Computed values

rock-salt ThC in Fm-3m was studied in RPA on RPBE's orbitals, for r2SCAN's lowest face, where its surface formation energy calculated within the random-phase approximation (RPA) equals 1.19 J m⁻².
TmCoB in P4/nmm was studied in RPA on RPBE's orbitals, for r2SCAN's lowest face, where its surface formation energy calculated within the random-phase approximation (RPA) equals 1.03 J m⁻².
Within RPA on RPBE's orbitals, for r2SCAN's lowest face, B20 PtAl in No. 198 is found to have a surface formation energy calculated within the random-phase approximation (RPA) of 1.80 J m⁻².
Within RPA on RPBE's orbitals, for r2SCAN's lowest face, NdCo2B2 in No. 139 is found to have a surface formation energy calculated within the random-phase approximation (RPA) of 2.24 J m⁻².